Calculated properties

| compound | space group | case | theory | remark | result |
|---|---|---|---|---|---|
| ZnTe | F-43m | Sn_Zn defect, net spin 1 μB at charge +1 and 0 μB at charge 0 | DFT-r2SCAN | such values missed their lab check | 0 K emission peak width (FWHM) for capture of a CBM electron by the +1 charge state 0.14 eV; emission bandwidth at 0 K for hole capture by a center of charge 0 0.13 eV |
| α-cristobalite SiO2(101) slab with single (Q3) silanols at a coverage of 4.9 nm⁻² | - | C atom (in C2H6OSSb; bonded to 2 H, O and C) of the adsorbed product of the step O-Sb(OEt)2* + H2S → O-Sb(OEt)(SH)* + EtOH (earlier: Sb(OEt)3 binds at O-H and loses OEt as EtOH), coverage 0.61 per nm² | PBEsol ΔSCF on r²SCAN+rVV10 geometries | not checked against measurements; the product may have lower forms; less sure, as electrons probably drifted into a level that the hole pulls down | core-level C 1s binding-energy shift (relative to C bonded to 2 H, O and C in gaseous Sb(OEt)3) 0.25 eV |
| surface reaction HCl(a) → Cl(a) + H(a) over Al-terminated RuAl(100) precovered by Cl at 5.6 per nm² | - | 1.07 nm² cell | r²SCAN+rVV10//rev-vdW-DF2 | the same calculation in rev-vdW-DF2 missed its lab check on clean surfaces' barriers; the search may have missed a lower arrangement of the layer; any barrier to entering the layer is left out | transition-state energy referenced to the vapor-phase reactant -0.43 eV |
| the aqueous cleavage of the In-O bond of [In(OH)3-OSi(OH)3]⁻ (a cluster model of a silicate of In) by HCl | - | 3 further explicit waters, etchant at 1 mol/L, its parts already together, a path on which the metal first binds the new group | PBE0-D3(BJ)/SMD//B3LYP-D4 | this method missed its lab check; includes the metal's uptake of water; the metal may hold too few waters; forms with a further bridge, which can be much lower, were left out | Gibbs free energy change from the isolated reactants to the second transition state (involving 2 H transfers) at 25 °C -46.7 kJ/mol |
| reaction Ru(PhEt)(chd)* + O* → Ru(chd)* + cyclo[C(CH2CH3)CH(O)CHCHCHCH]* on Ru(10-11) | - | PhEt: ethylbenzene, chd: 1,3-cyclohexadiene | rev-vdW-DF2 | this method puts whole depositions too far uphill; an adsorbed state has a lower form, perhaps behind a barrier; an adsorbate's ring lies on the surface, and has nearly left its metal | reaction energy with each species adsorbed separately -1.91 eV |
| amorphous In-Ga oxide (In:Ga = 1:2) | - | In atom (neighbours O at 2.02, 2.06, 2.10, 2.16 and 2.28 Å; nearest metal Ga at 3.11 Å; 2.38 Å from the defect) at an O vacancy (charge +2; the missing O was bonded to 1 In and 2 Ga; nearest metals In at 2.4 Å, Ga at 2.5 Å, Ga at 2.6 Å, Ga at 2.8 Å and Ga at 3.2 Å) | r²SCAN ΔSCF | not checked against measurements; a learned potential made the glass; includes a lasting rearrangement of the glass; without the cell's charged background, about 0.2 eV higher per unit of positive charge | ΔBE(In 3d) relative to the In mean in the defect-free film -0.15 eV |
| α-Al2O3 | R-3c | C_Al–Ga_Al, charge 0, spin 1/2, about C1 symmetry, nucleus: Ga with 6 O at 1.79 to 2.23 Å, part of the defect, 3.18 Å from the atom with the most spin | r²SCAN on HSE06 geometries | this charge is never the stable one | spin density integrated over the atom's Voronoi cell 0.010 electrons |
| amorphous phase of In-Ga-Zn-O with 1:3:2 cation stoichiometry | - | Zn atom (bonded to 4 O; 3.23 Å from the defect) at an O vacancy (charge 0; the missing O was bonded to 2 In and 2 Zn; nearest metals Zn at 1.4 Å, In at 1.8 Å, Zn at 2.3 Å, In at 3.1 Å and Zn at 3.2 Å) | HSE06 on r²SCAN geometries | such values missed their lab check; a learned potential made the glass | zinc-67 quadrupolar coupling C_Q 16.3 MHz |
| monoclinic ZrO2 | P21/c | Mn migration by the interstitial mechanism, path: the lowest for long-range travel along one line, charge +2 | DFT-PBEsol | a change of spin could lower the barrier; a rival form or path lies close; not checked against measurements | volume of migration, defined as +∂Em/∂p 4.4 Å^3 |
| β-Ga2O3 | C2/m | Fe on Ga's site next to Si on Ga's site, in its lowest form at each charge | DD-r²SCAN | the pair may not be bound; the supercell may bias an open shell's anisotropy; not checked against measurements | lowest of the three principal elastic dipole components, charge +2, Fermi level pinned to the VBM (positive = lattice dilation) -8.0 eV; second-largest principal value of the elastic dipole tensor Pij at q = +2 with the Fermi level at the valence band edge (positive sign for expansion) -7.0 eV; maximum principal elastic dipole, charge +2, EF − E_VBM = 0 (positive for expansion) -2.2 eV |
| Mg monomer at a close-packed step on Ir(100) | - | - | RPBE | the same calculation in r2SCAN+rVV10 missed its lab check on barriers | Ed on the upper terrace (hop mechanism) 0.593 eV; edge-diffusion activation barrier at the lower step edge (hop mechanism) 0.399 eV; hopping barrier for interlayer transport down the step, measured from the upper-edge site 0.900 eV; EES (hopping), descent saddle relative to terrace saddle 0.359 eV |
| cluster of 4 Sb atoms on a MoTe2 monolayer | - | lowest form found, unreacted with the surface | DFT-PBEsol | the same calculation in r2SCAN+rVV10 missed its lab check | binding energy per atom relative to isolated adatoms (positive = bound) 2.09 eV; binding energy of one atom to the rest of the adsorbed cluster, relative to an isolated adatom (positive if bound) 3.46 eV; cohesive energy per atom of the adsorbed cluster, including its bonding to the surface, vs. free atoms (positive = bound) 2.70 eV; dissociation energy into adsorbed 2-atom and 2-atom clusters 3.26 eV |
| gaseous SeOBr | - | name: bromooxoselenium | G0W0@ωB97X-D3(BJ)//ωB97X-D3(BJ) | not checked against measurements | binding energy of the occupied level numbered 13 from the HOMO, degenerate sets counted once 25.2 eV; binding energy of the occupied level numbered 14 from the HOMO, degenerate sets counted once 30.6 eV; binding energy of the occupied level numbered 15 from the HOMO, degenerate sets counted once 31.5 eV |
| the aqueous equilibrium [Au(NO3)(H2O)3]²⁺ + NO3⁻ ⇌ [Au(NO3)2(H2O)2]⁺ + H2O | - | ligand, in any protonation state: nitrate | PBE0-D3(BJ)/SMD//B3LYP-D4 with 12 explicit outer waters | the same calculation in ωB97M-V/SMD missed its lab check; the method's mean absolute error on like measurements is 3.3 log units | base-10 logarithm of the binding constant K at 25 °C -0.2 |
| cubic perovskite TiSrO3 | - | Ir_Ti defect | DFT-HSE06 | spin-orbit coupling matters here, and is left out; less sure for a partly filled d or f shell; a charge may not be stable; the host's gap is unsure | (+1/0) CTL above the VBM 1.69 eV; (+1/0) CTL below the CBM 1.64 eV; (0/-1) CTL above the VBM 1.84 eV; (0/-1) CTL below the CBM 1.49 eV |
| bare GaAs(110) | - | F atom (bonded to 2 Ga of the surface) of reacted ClF3 (split into Cl (on As), F (on As) and 2 × F (on Ga)), coverage 0.74 per nm² | r²SCAN on r²SCAN+rVV10 geometries | other products may be lower | ground-state Bader charge of F -0.78 e; q_Bader(F) with the core hole (hole charge included) -0.06 e; number of electrons gained by the adsorbate on core-hole formation from Bader analysis, which overestimates the charge transfer 0.23 |
| amorphous phase of In-Ga-Zn-O with 3:2:1 cation stoichiometry | - | O atom (neighbours Ga at 1.88 Å (which has 4 O), Ga at 1.93 Å (4 O), In at 2.13 Å (6 O); 1.45 Å from the defect) at an O vacancy (charge +2; the missing O was bonded to 1 In and 2 Ga; nearest metals Ga at 1.7 Å, In at 2.3 Å, Ga at 2.9 Å, Ga at 3.0 Å and In at 3.5 Å) | LAK with a full core hole on r²SCAN geometries | such values missed their lab check; a learned potential made the glass | shift in the O K-edge absorption threshold with respect to the same atom without the defect -0.12 eV; O K-edge XAS spectral centroid relative to that of the same atom in the absence of the defect -0.35 eV |
| amorphous phase of In-Ga-Zn-O with 2:1:2 cation stoichiometry | - | O atom (bonded to 1 In, 1 Ga and 1 Zn; 3.54 Å from the defect) at interstitial H (charge +1; as a hydroxyl; nearest metals In at 2.5 Å, In at 2.5 Å, In at 2.7 Å, Zn at 3.0 Å and In at 3.3 Å) | DFT-r2SCAN | such values missed their lab check; a learned potential made the glass | ¹⁷O quadrupole coupling constant (C_Q) 4.33 MHz; electric field gradient asymmetry parameter 0.60 |
| CaF2 | Fm-3m | Sn_Ca–v_Ca, in the lowest form on its migration path | DFT-PBEsol | a rival form or path lies close; not checked against measurements | algebraically smallest eigenvalue of Pij, the elastic dipole tensor, in the 0 charge state (positive if the crystal expands) 0.4 eV; intermediate principal elastic dipole component, charge 0 (sign convention: positive = expansive) 2.1 eV; maximum eigenvalue of the elastic dipole tensor Pij for q = 0 (positive = expansive) 2.3 eV |
| ClF3 on unpassivated, bare Al(111) | - | coverage 0.91 per nm², reacted: split into Cl (on Al) and 3 × F (on Al), 3 Cl-F bonds opened | r²SCAN+rVV10 | - | nonlocal correlation contribution to the adsorption energy (dispersion) -0.16 eV |
| clean GaAs(001)-c(4×4)β | - | neutral N atom on As's site, 1.28 nm² cell | r²SCAN+rVV10 | this method missed its lab check | E_seg, L8 → L1 (negative if favorable) 0.98 eV; segregation energy from the eighth atomic layer to the second atomic layer (a fourfold site next to two anions) (negative if favourable) 0.43 eV; segregation energy from the eighth atomic layer to the second atomic layer (a threefold site next to one anion) (negative if favourable) -0.18 eV; energy of segregation from the 8th to the 4th atomic layer (negative when favoured) -0.67 eV; E_seg, L8 → L6 (negative if favorable) 0.02 eV |
| Ta(110) surface carrying 6.5 adsorbed oxygen atoms per nm², with no termination before adsorption | - | removal of one surface atom as Ta(g), 0.92 nm² cell | RPBE//r²SCAN+rVV10 | not checked against measurements; an upper bound | E_rem, lowest value among the sites found, any ligands sourced from the surface 7.78 eV |
| zinc-blende AlAs | F-43m | O on As's site, charge +1, O relaxed off the site | HSE06 (partly with r²SCAN force constants) + T-matrix | not checked against measurements; the defect's scattering is probably a little low; a charged defect's resonance can depend on the cell's size | lowest-lying phonon scattering resonance frequency, phase-shift derived, sharp or broad 4.5 THz |
| reaction Al(CH3CH(CH2)CH3)(Me-amd)* → Al(CH3CH(CH2)CH3)* + Me-amd* on Al-terminated Ni2Al3(10-11) | - | Me-amd: N,N'-dimethylacetamidinate | RPBE//rev-vdW-DF2 | this method puts whole depositions too far uphill | reaction energy with each species adsorbed separately -0.54 eV |
| polar orthorhombic Hf0.5Zr0.5O2 (space group 29) with a cation-site Sn fraction of 6.25% | - | (111) film at +2% biaxial strain, one quasi-random Hf15Zr15Sn2O64 cell, lowest unconstrained path found for polarization reversal in 32 formula units | DFT-PBEsol | not checked against measurements | ferroelectric switching barrier 36.2 meV per formula unit |
| amorphous Ga-Zn-O with Ga:Zn = 1:2 | - | O atom (bonded to 1 Ga and 3 Zn; 3.07 Å from the defect) at an O vacancy holding one H (charge -1; as H on metal; the missing O was bonded to 3 Ga; nearest metals Ga at 1.5 Å, Ga at 1.9 Å, Ga at 2.0 Å, Zn at 2.5 Å and Zn at 3.4 Å) | LAK on r²SCAN geometries | such values missed their lab check; a learned potential made the glass; it may ionize in a larger cell; metals trap two of the electrons, and in HSE06 such forms are almost never as stable as charge +1 | ¹⁷O quadrupole coupling constant (C_Q) -3.63 MHz |
| Al3InP4 | P-43m | Sc_Al defect, an ordered alloy | DFT-HSE06 | - | shortest Sc–P bond length, q = 0 2.52 Å; Δr(Sc) from the lattice site, q = 0 0.01 Å |
| NbSi2 | P6222 | Mo_Si defect | DFT-r2SCAN | - | QTAIM atomic charge q(Mo) 0.08 e; local magnetic moment on Mo 0 μ_B; V_rel 5.8 Å^3; nearest Mo–Si separation 2.63 Å; nearest Mo–Nb separation 2.66 Å |
| gaseous NF2 | - | name: nitrogen difluoride | binary-encounter-Bethe (BEB) theory on G0W0 levels//ωB97X-D3(BJ) | not checked against measurements | total electron-impact ionization cross section at 15 eV 0.0693 Å²; total electron-impact ionization cross section at 20 eV 0.474 Å²; total electron-impact ionization cross section at 30 eV 1.66 Å²; total electron-impact ionization cross section at 50 eV 3.07 Å²; total electron-impact ionization cross section at 70 eV 3.69 Å²; total electron-impact ionization cross section at 100 eV 4.01 Å² |
| Ti3SiC2 | P63/mmc | vacancy-mediated vanadium diffusion, on Si's site, paired with a vacancy of Si | DFT-r2SCAN | - | q_Bader(V) at the transition state -0.07 e; magnetic moment of V at the transition state 1.90 μ_B; transition-state relaxation volume 3.0 Å^3; minimum V-Ti distance at the transition state 2.44 Å; minimum V-Si distance at the transition state 2.52 Å |
| monoclinic HfO2 | P21/c | Ir_i defect, charge +2, spin 1/2, about Ci symmetry, nucleus: Hf with 7 O at 2.04 to 2.25 Å and 1 Ir at 2.58 Å, 2.58 Å from the atom with the most spin, mean of 2 alike | r²SCAN on HSE06 geometries | - | spin density integrated over the atom's Voronoi cell -0.003 electrons |
| cubic Y2O3 | Ia-3 | N on O's site next to interstitial H, charge -1, spin 1/2, about C1 symmetry, nucleus: O with 4 Y at 2.22 to 2.29 Å, 2.25 Å from the atom with the most spin | r²SCAN on HSE06 geometries | this charge is never the stable one; in a test radical the isotropic part was over 25% off the all-electron value | a_iso(¹⁷O) -15.9 MHz; anisotropic ¹⁷O hyperfine coupling constant b (A∥ = a + 2b) -3.68 MHz |